Calculated properties

* BaZnS2 (space group P42/m): MGGAC harmonic mean of the directional hole effective masses 0.927 mₑ
* GaIn4P5 (space group I-4, No. 82): HSE03 calculated band gap 1.42 eV; vs experimental value: Ga0.2In0.8P (alloy, F-43m): band gap 1.54 eV (single crystal, 300 K, direct, absorption)
* rock-salt SrPo(001) slab, thickness t = 13.5 Å: PBEsol+SOC CBM depth below vacuum 2.81 eV
* ZnMg5(10-10) slab (space group R32, No. 155), thickness t = 6.2 Å: r2SCAN mean nearest-neighbor separation 2.759 Å, film thickness t from the outermost nuclear positions 5.094 Å, minimum nearest-neighbour distance 2.651 Å
* GaCr2N (space group R3m, No. 160): HSE06 (remark: doubtful: it includes the strain energy of another functional's geometry) E_form -0.06 eV per atom
* FeSeS (space group P21/c, No. 14): PBEsol θD from the mean sound velocity 580.4 K
* PtSnS2Se2, neutral selenium vacancy (next to 1 Pt and 2 Sn) in a sheet, 36-atom simulation cell: r2SCAN+D3(BJ)-ATM (remark: doubtful) ionisation energy 5.66 eV
* Al2CuNi3 (space group Cmmm, No. 65), neutral aluminum vacancy, 36-atom simulation cell: r2SCAN+rVV10 density of states within about 0.4 eV of the Fermi energy 0.513 states/eV per atom
* Cu6Ag(100) slab (space group Immm, No. 71), thickness t = 3.9 Å: PBEsol electron work function 4.46 eV
* La2Rh4Ge3Si (space group P-4m2), Au substituting for Rh (site 1 of 3), 1 in 16: WC (remark: doubtful: it includes the strain energy of another functional's geometry) substitutional energy 0.96 eV
* LiNa3C4N4 (space group Pm, No. 6): LDA (remark: doubtful: it includes the strain energy of another functional's geometry) ΔH_mix relative to LiCN (Pnma) and NaCN (Pnma) 5.038 meV per atom
* BaAu2InBi (space group I-4m2), (100) surface, 9.4 Å film: HSE06 density of states within about 0.2 eV of the Fermi energy 0.378 states/eV per atom
* SrPd2Au4 (space group I4/mmm): PBEsol volume 18.6 A^3/atom
* PtFe8 (space group I4/mmm, No. 139): r2SCAN volume 12.2 A^3/atom
* NiCoBaP2(100) slab (space group I-4m2, No. 119), thickness t = 5.7 Å: HSE06 density of states within about 0.2 eV of the Fermi energy 0.205 states/eV per atom
* α-Cs2CdI4 (space group P21/m), neutral I vacancy (5-fold site), 28-atom cell: DD-r2SCANH (remark: doubtful) net spin magnetisation per cell 1 μ_B